Calculated properties

a mean-field microkinetic model on r²SCAN+rVV10//rev-vdW-DF2 (worse than guessing on published processes) predicts that rhodium thermal ALD on the Rh(111) surface by alternating RhH(PF<sub>3</sub>)<sub>4</sub> and HCHO pulses (doses: 10 Pa for 2 s then 100 Pa for 10 s, with 5 s purges) (remark: this model missed its lab check; the slab's lower magnetic state isn't used; self-limited growth, with solid Rh2P favoured; the precursor alone deposits more if its residues can form a compound; not yet steady; growth that counts as self-limited may still rise with the dose) has a net GPC (Rh, 200 °C) of 6.4 atoms/nm².